Calculated properties

gas-phase reaction BH2(SiMe3) → BH2 + SiMe3 by ωB97M-V//PBE0-D3(BJ) (remark: not checked against measurements) => BDE at 298 K 371.2 kJ/mol, Gibbs free energy change of the reaction at 298 K and 1 bar 327 kJ/mol, Gibbs free energy change of the reaction at 500 K and 1 bar 297 kJ/mol, Gibbs free energy change of the reaction at 700 K and 1 bar 267 kJ/mol